First-principles data

| compound | case | method | remark | result |
|---|---|---|---|---|
| Ti adatom (on S face) on free-standing Janus 2H-WSSe monolayer | - | HSE06 | - | highest stable charge 2 e; lowest stable charge 0.00 e |
| 2H-AlN | H in an interstitial position, charge +1, atom: Al with 4 N at 1.83 to 2.09 Å and 3 Al at 2.59 Å, 2.0 Å from the defect | r2SCAN | - | Bader charge of Al (ground state) 2.38 e; change in the Bader charge of Al (from the perfect crystal) -0.02 e |
| single Cd atom on freestanding pristine monolayer InSe | - | RPBE on r2SCAN+rVV10 geometries | the same calculation in r2SCAN+rVV10 missed its lab check | binding energy (at its deepest site, against the free atom, positive if bound) -0.18 eV; energy relative to the free atom (at the transition state for passing through) 2.00 eV |
| bare NiSi(010), in the setting Pnma, whose b is the shortest axis | C atom (bonded to 2 H, C and Al; one of 2 alike) of intact adsorbed AlEt3, coverage 0.89 per nm² | r2SCAN ΔSCF on r2SCAN+rVV10 geometries | its lab check passed, but had no case like this; the thin slab distorts; the surface is metastable, as it has a lower form; at best metastable, as a reacted form is lower | core-level C 1s binding energy (from the Fermi level, calibrated to one measured line) 283.03 eV |
| polar orthorhombic (Pca21) HfO2 with Ce on 6.25% of the cation sites | (001) film at -1% biaxial strain, one quasi-random Hf30Ce2O64 cell | r2SCAN+rVV10 | - | density 10.420 g/cm³; effective polar phonon frequency 312 cm-1 |
| CH3C(CH2)N adsorbed on Mo(110) | - | optB88-vdW//rev-vdW-DF2 | the same calculation in rev-vdW-DF2 missed its lab check | formation energy (against CH4(g), NH3(g) and H2(g)) 0.73 eV |
| otherwise clean Si(001)-2×1 with one Ge atom replacing the atom at the nearest equivalent top site not bonded to the site | reaction SiH2Cl* → SiH2* + Cl* (decomposition of an adsorbed fragment; the group's Cl moves to a surface Si atom that is three or more bonds from its site, and its Si atom bonds to a surface Si atom that is two bonds from its site) at the two atoms of one dimer (Si-SiH2Cl and Si-Cl), 2.36 nm² cell | r2SCAN+rVV10 | this method missed its lab check on barriers; the path was followed in a higher electronic state | activation barrier 0.74 eV; reverse barrier 1.46 eV |
| isolated neutral Cu–Ba diatomic system | lowest electronic state found, spin-unrestricted | scalar-relativistic r2SCAN | - | expectation value of S² (0.7 Å apart) 3.76; expectation value of S² (0.8 Å apart) 0.87; expectation value of S² (0.9 Å apart) 0.79; expectation value of S² (1 Å apart) 0.78; expectation value of S² (1.1 Å apart) 0.78; expectation value of S² (1.2 Å apart) 0.77 |
| the gas-phase dissociative ionization e⁻ + RuF3(OH) → RuF2(OH) + F⁺ + 2 e⁻ | - | r2SCAN-D4//ωB97X-D3(BJ) | not checked against measurements; a ground state's spin is unsure | thermochemical threshold energy at 0 K 21.46 eV |
| MgCp2 adsorbed on dried amorphous SiO2, with strained, exposed Si and 1.4 free OH per nm² | coverage 0.69 per nm², intact | r2SCAN+rVV10 | partly dissociated, with a bond stretched by over 18%; one small patch, and a learned potential made the glass; the surface is metastable, as it has a lower form; at best metastable, as a reacted form is lower in r2SCAN+rVV10 | deformation energy of the surface 2.21 eV; deformation energy of the adsorbate 2.21 eV; interaction energy of the deformed adsorbate and surface -5.50 eV; nonlocal dispersion term of the adsorption energy -0.40 eV |
| near-interfacial H_i defect in an a-ZrO₂/a-Al₂O₃ stack | 0.6 Å into the amorphous Al2O3 from interface 1, bonded to 1 O at charge +1, bonded to 2 Zr at charge -1, Fermi level at the VBM of amorphous ZrO2, against H2 molecules | r2SCAN | one site in one model; not checked against measurements | formation energy (charge +1) -2.10 eV; formation energy (charge 0) 2.36 eV; formation energy (charge -1) 3.83 eV |
| gaseous di-sec-butylamine (HNsBu2) | N atom (bonded to H and 2 C), isolated molecule | r2SCAN on r2SCAN+rVV10 geometries | - | Bader charge of N (ground state) -1.13 e; Bader charge of N (with the core hole, counting its charge) -1.17 e |
| β-Si3N4(0001) with 6.0 OH and 6.0 NH per nm² | reaction O-H* + Mo(NMe2)4 → O-Mo(NMe2)3* + HNMe2 (Mo(NMe2)4 = tetrakis(dimethylamido)molybdenum), 1.50 nm² cell, gas at 10 Pa | transition-state theory on ωB97M-V//r2SCAN+rVV10 | r2SCAN+rVV10 missed its lab check on sticking probabilities; from a constrained structure, not a true saddle; the slab has a lower form; with estimated vibrations | Arrhenius activation energy of the reaction from the adsorbed state (250 °C) 0.49 eV; log10 of the rate constant of the reaction from the adsorbed state in s⁻¹ (250 °C) 5.2; log10 of the reaction probability per collision (250 °C) -5.0 |
| amorphous Ga2O3 | O atom (bonded to 4 Ga; 3.69 Å from the defect) at interstitial H (charge -1; as H on metal; nearest metals Ga at 1.5 Å, Ga at 2.9 Å, Ga at 2.9 Å, Ga at 3.0 Å and Ga at 3.3 Å) | r2SCAN | not checked against measurements; a learned potential made the glass; usually not the lowest form at this charge; without the cell's charged background, about 0.2 eV higher per unit of positive charge; with the core hole its sign may differ | initial-state O 1s binding-energy shift (relative to its element's mean in the defect-free film) 0.19 eV; initial-state O 1s binding-energy shift (relative to the same atom without the defect) -0.01 eV |
| single Al-for-Pd substitution in the uppermost atomic plane of Pd(100) | - | BEEF-vdW on rescaled rev-vdW-DF2 geometries | the same calculation in rev-vdW-DF2 missed its lab check on pure metals | substitution energy (Al taken from solid Al, Pd returned to solid Pd) -2.30 eV; segregation energy (from the like site 3.9 Å deep, negative if this site is favored) 0.43 eV |
| In_6 cluster on the clean MgO(100) surface | lowest form found, unreacted with the surface | r2SCAN+rVV10 | this method missed its lab check | binding energy per atom against isolated adatoms (positive if bound) 1.12 eV; energy to detach one atom as an isolated adatom 1.52 eV; binding energy per atom against free atoms (positive if bound) 2.01 eV; energy to split into adsorbed clusters of 4 and 2 atoms 1.12 eV; energy to split into adsorbed clusters of 3 and 3 atoms 2.07 eV |